Calculated properties

Q: What does PBEsol give for a neutral vacancy on the Te sublattice (V_Te) in SnCdTe2 (R-3m) (28-atom cell, from the pure elements)?
A: The defect formation enthalpy ΔH_f is 1.80 eV.

Task: estimate the PBEsol+U result for an In dopant on a W site (In_W) in 2H-tungsten(IV) selenide (P63/mmc) (1 in 8) (remark: doubtful).
Answer: total magnetization of the cell 0.158 μ_B and largest single-site spin moment (m_max) 0.013 μ_B

Q: What does MACE-MPA-0 (machine-learned potential) give for a neutral vacancy on the N sublattice (V_N) (site 3 of 3) in Hf3Zr3CN5 (P2/m) (24-atom cell, from the pure elements)?
A: The defect formation enthalpy ΔH_f is 3.27 eV.

Task: estimate the PBE result for In2Ga2MgCdO8 (Pm).
Answer: m_e* 0.21 m₀

Task: estimate the PBEsol result for a Si dopant on an As site (Si_As) (next to 4 Nb and 2 Ta) in TaNb3As2P2 (Pmm2) (12.5% Si).
Answer: unit cell dimension a 3.367 Å, unit cell dimension b 3.385 Å, unit-cell edge length c 11.43 Å, average nearest-neighbor distance at the 6-coordinate dopant site 2.569 Å and relative change in volume per atom -0.217 %

Task: estimate the Stillinger-Weber (force field) result for Zn3SSeTe (P3m1).
Answer: mean atomic volume 23.9 Å³ per atom

Q: What does CHGNet 0.3.0 (machine-learned potential) give for w-boron nitride(11-20) surface (12.8 Å film)?
A: The surface formation energy is 1.22 J m-2.

Task: estimate the PBE result for a Fe dopant on a Ru site (Fe_Ru) (site 1 of 7) in Ru11Pt (Pmm2) (9.09% Fe).
Answer: electronic DOS in a window of about ±0.4 eV centered on the Fermi energy 0.946 states/eV per atom, spin polarization near E_F 3.19 %, total magnetization of the cell 1.993 μ_B and largest single-site spin moment (m_max) 2.284 μ_B